Calculated properties

## bcc Cs
PET-OMAD-S (machine-learned potential) results
elastic constant C11: -9.16 GPa
elastic constant C12: 8.84 GPa
elastic constant C44: -9.64 GPa
experiment: C11 2.47 GPa (bcc, single crystal, 78 K), C12 2.06 GPa (cubic, single crystal, 78 K), C44 1.48 GPa (bcc, single crystal, 78 K)

## TiMoAl₂ in P4/mmm
PET-OMat-S (machine-learned potential) results
elastic constant C11: 226.1 GPa
elastic constant C12: 84.38 GPa
elastic constant C13: 106.3 GPa
elastic constant C33: 175.3 GPa
elastic constant C44: 93.16 GPa

## R8 Si in R-3
Stillinger-Weber (force field) results
elastic constant C11: 74.65 GPa
elastic constant C12: 65.58 GPa
elastic constant C13: 74.16 GPa
elastic constant C33: 145.3 GPa
elastic constant C44: 14.58 GPa

## CsCl-type PdMg
EAM (force field) results
elastic constant C11: 93.05 GPa
elastic constant C12: 102.1 GPa
elastic constant C44: 72.27 GPa

## BaZrTe₃ in P6₃/mmc
MACE-MPA-0 (machine-learned potential) results
elastic constant C11: 62.57 GPa
elastic constant C12: 30.23 GPa
elastic constant C13: 19.55 GPa
elastic constant C33: 54.49 GPa
elastic constant C44: -6.19 GPa

## CoV₂ in Fm-3m
DFT-PBEsol results
remark: doubtful: the cell is unstable against strain in DFT
elastic constant C11: 235.4 GPa
elastic constant C12: 162.2 GPa
elastic constant C44: -20.65 GPa

## PdRu₂Si₃ in P4mm
SevenNet-l3i5 (machine-learned potential) results
elastic constant C11: 174.7 GPa
elastic constant C12: 198.7 GPa
elastic constant C13: 37.27 GPa
elastic constant C33: 185.0 GPa
elastic constant C44: 68.00 GPa

## KAg₂BN₂ in I4/mmm
PET-OMat-S (machine-learned potential) results
elastic constant C11: 63.32 GPa
elastic constant C12: 66.54 GPa
elastic constant C13: 60.07 GPa
elastic constant C33: 114.7 GPa
elastic constant C44: 10.04 GPa

## LiMgO2 in P4/mmm, at 10 GPa
PET-OMAD-S (machine-learned potential) results
elastic constant C11: 392.9 GPa
elastic constant C12: 123.9 GPa
elastic constant C13: 35.05 GPa
elastic constant C33: 124.6 GPa
elastic constant C44: -45.22 GPa

## MgFeO₂ in P4/mmm
PET-OMat-S (machine-learned potential) results
elastic constant C11: 287.4 GPa
elastic constant C12: 180.0 GPa
elastic constant C13: -2.59 GPa
elastic constant C33: 206.8 GPa
elastic constant C44: -15.35 GPa

## LiAsO₂ in P3m1
PBE+D3(BJ) results
remark: doubtful: the cell is unstable against strain in DFT
elastic constant C11: 98.03 GPa
elastic constant C12: 122.0 GPa
elastic constant C13: 29.07 GPa
elastic constant C33: 104.2 GPa
elastic constant C44: 22.92 GPa

## Gd₂AuSn₄ in P-4m2
SevenNet-0 (machine-learned potential) results
elastic constant C11: 68.22 GPa
elastic constant C12: 74.18 GPa
elastic constant C13: 49.84 GPa
elastic constant C33: 65.56 GPa
elastic constant C44: -2.89 GPa

## B2 RuTa in Pm-3m
DFT-PBEsol results
remark: doubtful: the cell is unstable against strain in DFT
elastic constant C11: 142.3 GPa
elastic constant C12: 339.9 GPa
elastic constant C44: 93.70 GPa

## rock salt VH in Fm-3m
DFT-PBEsol results
remark: doubtful: the cell is unstable against strain in DFT
elastic constant C11: 200.8 GPa
elastic constant C12: 220.9 GPa
elastic constant C44: -28.07 GPa

## LuOBr in P4/nmm, in the NdOBr lattice
DFT-PBEsol results
elastic constant C11: 108.3 GPa
elastic constant C12: 1.35 GPa
elastic constant C13: 16.41 GPa
elastic constant C33: 4.42 GPa
elastic constant C44: 7.61 GPa

## GeSiN2 in R3m
PBE+D3(BJ) results
remark: doubtful: the cell is unstable against strain in DFT
elastic constant C11: 336.0 GPa
elastic constant C12: 89.35 GPa
elastic constant C13: -0.34 GPa
elastic constant C33: 43.87 GPa
elastic constant C44: -8.53 GPa